DFT results

With HSE06, we obtain for a (11-20)-oriented ThCu$_{2}$P$_{2}$ surface [P-3m1, No. 164] (5.9 Å thick film) an E$_{vac}$ − E$_{CBM}$ of 3.48 eV.
With HSE06, we obtain for a neutral Al antisite on the Hf site (6-fold site) in Hf$_{2}$Al$_{2}$Si$_{2}$C$_{5}$ [R3m, No. 160] (44-site supercell) a density of electronic states g(E) within roughly 0.4 eV on either side of the Fermi level of 0.095 states/eV per atom.
With optPBE-vdW, we obtain for As substituting for Te in CdHg3Se3Te [R3m] (1 in 4) a computed E$_{LUMO}$ − E$_{HOMO}$ of 0.000 eV.
Calculations on Sr on the K site in potassium perrhenate (KReO$_{4}$) [C2/c, No. 15] (1 out of 4) with r2SCAN (remark: doubtful) yield a cell spin magnetic moment of 0.999 μB.
With PBEsol+DMFT, we obtain for Ca2RuCuZn6 [C2/m] a largest screened d-shell local moment in the paramagnetic phase of 0.076 μB, a max. d-shell μ$_{inst}$ of 1.285 μB and a quasiparticle mass enhancement factor m*/m$_{b}$ of 1.050.
With r2SCAN50, we obtain for Ga on the Al site in SrAl$_{2}$P$_{2}$ [P6$_{3}$/mmc, No. 194] (1 out of 12) a computed E$_{LUMO}$ − E$_{HOMO}$ of 2.578 eV.
With evGW0@PBEsol, we obtain for a neutral S interstitial in Rb$_{2}$Pt$_{3}$S$_{4}$ [Fmmm, No. 69] (36-site supercell) a computed largest eigenvalue gap in the neighborhood of the Fermi level of 2.175 eV and a computed E$_{LUMO}$ − E$_{HOMO}$ of 2.175 eV.
With r2SCAN, we obtain for ScAuGa [P-6m2, No. 187] an a-axis length of 4.401 Å and a unit cell dimension c of 6.543 Å.
With PBEsol, we obtain for the (110) surface of Ti2NbSb [P4/mmm] (7.3 Å film) a density of electronic states g(E) within roughly 0.2 eV on either side of the Fermi level of 1.193 states/eV per atom.
Calculations on a (110)-oriented Co$_{5}$Pd surface [P4/mmm, No. 123] (3.6 Å thick film) with AM05 (remark: doubtful: it includes the strain energy of another functional's geometry) yield a surface energy of 2.76 J m-2.
With HSE03, we obtain for RhAg$_{2}$Zn$_{3}$ [P4/mmm, No. 123] a density of electronic states g(E) within roughly 0.4 eV on either side of the Fermi level of 0.215 states/eV per atom.
Calculations on SmRu$_{2}$Si$_{2}$ [I4/mmm, No. 139] with PBEsol yield a V/N of 16.8 Å^3/atom.
With HSE06, we obtain for a neutral Al antisite on the P site (site 4 of 6) in GaAl$_{4}$BP$_{6}$ [P1, No. 1] (24-atom supercell, elemental reference states) (remark: doubtful: it includes the strain energy of another functional's geometry) an E$_{form}$ of 4.62 eV.
Calculations on a neutral Ti vacancy (13-fold site) in Ti5Mo [P-1] (36-atom cell, Mo-rich) with r2SCAN+SOC (remark: doubtful: it includes the strain energy of another functional's geometry) yield an E$_{form}$ of 2.62 eV.
Calculations on a (010)-oriented Cu$_{2}$SbTe$_{3}$ surface [Cc, No. 9] (7.3 Å thick film) with r2SCAN yield a surface energy of 0.10 J m-2.
Calculations on a 2D sheet of Hf$_{2}$PtS$_{3}$Se$_{3}$ [Cm, No. 8] (thickness 1 layer) with rVV10 (remark: doubtful) yield an electron effective mass m* of 1.09 m₀.
Calculations on a neutral Fr vacancy (8-fold site) in Fr3LuF6 [I4/m] (30-atom cell, from the pure elements) with r2SCAN+D3(BJ) (remark: doubtful: it includes the strain energy of another functional's geometry) yield an E$_{form}$ of 6.34 eV.
Calculations on In on the Mg site in Mg$_{4}$CuGa [I422, No. 97] (1 out of 16) with rev-vdW-DF2 yield a density of electronic states g(E) within roughly 0.4 eV on either side of the Fermi level of 0.378 states/eV per atom.
Calculations on Hf on the Ti site (14-fold site) in Ti$_{5}$MoBi$_{2}$ [I4/mmm, No. 139] (1 out of 20) with HSE06 yield a density of electronic states g(E) within roughly 0.4 eV on either side of the Fermi level of 0.678 states/eV per atom.
With SevenNet-0 (machine-learned potential), we obtain for Hf on the Ta site in TaRhAl$_{2}$ [P4/mmm, No. 123] (1 out of 8) (remark: doubtful: it relaxed to a cell whose proportions differ from the given one's by over 8%) a substitution energy of 0.00 eV.
With B3LYP, we obtain for the neutral Se vacancy (site 3 of 4) in Hf$_{3}$PtS$_{4}$Se$_{4}$ [Cm, No. 8] (24-site supercell) a computed largest eigenvalue gap in the neighborhood of the Fermi level of 0.763 eV and a computed E$_{LUMO}$ − E$_{HOMO}$ of 0.763 eV.
Calculations on the (100) surface of SrO3 [Aea2] (8.8 Å film) with HSE06 yield an E$_{vac}$ − E$_{CBM}$ of 0.82 eV.
Calculations on pseudo-hollandite TlCr$_{5}$S$_{8}$ with PBEsol+DMFT (remark: not the ground state) yield a largest screened d-shell local moment in the paramagnetic phase of 3.065 μB and a max. d-shell μ$_{inst}$ of 3.287 μB.
With SCAN, we obtain for Mg on the Ge site (4-fold site) in Al$_{6}$Ge$_{5}$ [R-3c, No. 167] (1 out of 20) (remark: doubtful: it includes the strain energy of another functional's geometry) a substitution energy of 1.74 eV.
Calculations on a (010)-oriented Hg$_{3}$STe$_{2}$ surface [Imm2, No. 44] (20.1 Å thick film) with r2SCAN+rVV10 (remark: doubtful: it includes the strain energy of another functional's geometry) yield a surface energy of 0.24 J m-2.
Calculations on Ga on the Co site in cobalt metaborate (CoB$_{2}$O$_{4}$) [C2/c, No. 15] (25% Ga-doped) with HISS (remark: not the ground state; doubtful) yield a computed largest eigenvalue gap in the neighborhood of the Fermi level of 2.923 eV.
With r2SCAN, we obtain for Cu$_{2}$Au$_{6}$In [Immm, No. 71] (remark: doubtful: the cell and its end members may not have kept one structure) a ΔH$_{mix}$ relative to Cu$_{8}$In (I4/mmm) and Au$_{8}$In (I4/mmm) of -20.97 meV per atom.
With HSE12s, we obtain for NiAgAl$_{3}$ [R3m, No. 160] a computed band-gap energy of 0.00 eV.
With HSE06, we obtain for the neutral Sn vacancy in Pb$_{3}$SnSSe$_{3}$ [Amm2, No. 38] (32-atom supercell, elemental reference states) an E$_{form}$ of 1.16 eV.
Calculations on a (110)-oriented Fe$_{2}$HfF$_{8}$ surface [I-42m, No. 121] (3.5 Å thick film) with HISS yield a net magnetic moment μ of 0.73 μB/atom.
Calculations on the (11-20) surface of SrTiO3 [R-3] (8.0 Å film) with HISS yield an E$_{vac}$ − E$_{CBM}$ of 1.40 eV. When SrTiO3 (Pm-3m) is measured, the electron affinity is 3.9 eV.
Calculations on Nb on the Sc site in Sc$_{2}$ZnAl$_{3}$ [R-3m, No. 166] (1 out of 8) with PBEsol yield a density of electronic states g(E) within roughly 0.4 eV on either side of the Fermi level of 0.643 states/eV per atom.